Calculations on the (11-20) surface of In2GaAs3 (P3m1) (8.4 Å film) with HSEsol yield an EA of 3.81 eV. With Tersoff (force field), we obtain for a (11-20)-oriented wurtzite GaAs surface (P6_3mc) (10.1 Å film) a surface energy γ of 0.92 J m⁻². In the lab, GaAs (F-43m) shows a surface energy of 0.87 J/m² ((110) face, fracture energy, fracture experiments). With PET-OMAD-S (machine-learned potential), we obtain for a (3 1 1)-oriented LiCd surface (Fd-3m) (7.8 Å film) a surface energy γ of 0.80 J m⁻². With rev-vdW-DF2, we obtain for a nanosheet of SnCuS2 (P4mm) (3 layers) a mean NN distance of 2.423 Å, a vertical distance between the top and bottom atoms of 9.682 Å and a mean layer spacing of 3.983 Å.